First-principles data

formula, space group, system, method, frequency below which heat is carried (50%) [cm-1], frequency below which heat is carried (90%) [cm-1]
spinel CdCr2S4, Fd-3m, at 300 K, DFT (r2SCAN), 50, 163
Ta3Al2C, "P4132, No. 213", T = 600 K, DFT (r2SCAN), 66, 116
Cu2NiO4, "C2/c, No. 15", T = 300 K, r²SCAN+U, 69, 176
CuSnF6, "C2/c, No. 15", T = 300 K, DFT (r2SCAN), 54, 174
Ca3Mn2Si3O12, "I41/a, No. 88", T = 300 K, r²SCAN+U, 62, 250
FeMo3S4, "P-1, No. 2", T = 600 K, DFT (r2SCAN), 51, 216
otavite (CdCO3), -, T = 600 K, DFT (r2SCAN), 63, 176
In2AlMoO6, "R3, No. 146", T = 600 K, r²SCAN+U, 68, 128